Simulation summary

tetragonal Fe$_{5}$Ir in P4/mmm, (101) surface, 8.0 Å film by PBEsol -> net magnetic moment 2.17 μB/atom